When VNi6Bi [No. 123] (-3% biaxial strain in the (001) plane) is calculated with hybrid DFT (HSE06) (remark: without LO-TO splitting), the ω_max(Γ) is 296 cm-1. We ran DFT (PBEsol) on Sr3NF3 [No. 221] (remark: without LO-TO splitting) and found that its ω_max(Γ) is 280 cm-1.